DFT results

- six-coordinate site of α-AlF3(01-12), reaction Al(acac)* + F* + Hacac(g) → Al(acac)2* + HF(g) at a top Al atom (originally bonded to 6 F), surface unit cell of 1.92 nm²: rev-vdW-DF2//r2SCAN+rVV10 (remark: not checked against measurements; a state may be metastable) reaction energy of ligand uptake 0.11 eV